Computed values

Crystal	Symmetry	Case	Functional	Shortest Co–C distance around Co (×4) [angstrom]	Co–C bond-stretching stiffness for each of the 4 C atoms closest to Co [eV/Å²]	Shortest Co–Si distance around Co (×6) [angstrom]	Co–Si bond-stretching stiffness for each of the 6 Si atoms closest to Co [eV/Å²]
3C-silicon carbide	F-43m	Co interstitial, charge state -1	HSE06 hybrid DFT	1.99	10.6	2.22	4.5